DFT results

OH-covered amorphous SiO₂ (4.1 nm⁻²), etch step (*O)2Si(OH)2 + HCl(g) → (*O)2SiCl(OH) + H2O(g) (HCl replacing OH), starting geometry around one Si atom: Si-O bonds of 1.60, 1.63, 1.64 and 1.64 Å, in a cell of 1.45 nm²
functional: r2SCAN+rVV10
remark: this method missed its lab check on barriers; one patch of a glass that a learned potential made; one site of one small amorphous model; the surface is metastable, as it has a lower form
activation energy from the adsorbed state: 0.82 eV
E_TS relative to the separated reactants: 0.49 eV
transition-state energy relative to the adsorbed products: 0.32 eV

dimer-reconstructed Si(100)-(2×1) surface with each dimer atom capped by one Cl, etch step (*Si)SiCl3 + HCl(g) → *SiH + SiCl4(g) (HCl breaking the last Si-Si back bond; once the site has reacted with 2 Cl2; Ge in place of one of the site's Si neighbours), surface unit cell of 1.18 nm²
functional: RPBE//r2SCAN+rVV10
remark: r2SCAN+rVV10 missed its lab check on barriers; a barrierless path may exist; a higher saddle may lie on the way; a lower path may exist; includes the strain of a crowded layer; other bonds change too; the saddle covers only a later part of the step
E_a from the initial state of the path: 2.26 eV
E_TS relative to the separated reactants: -0.45 eV